Calculated properties

At the DFT-r2SCAN level, Al3NPAs in P3m1 shows a lowest zone-center optical phonon frequency (negative if imaginary) of 86.27 1/cm. According to TPSSh, InAlPAs in R3m (at 3 GPa) has a calculated bandgap energy of 2.0 eV.